Simulation summary

Formula & Symmetry & Functional & Result \\
\hline
Sm2Mn2O7 & Fd-3m & r2SCAN+U & atomic volume 12 A^3/atom \\
(0001) YMgAl surface & P63/mmc & DFT-PBEsol & surface formation energy 1.1 J/m² \\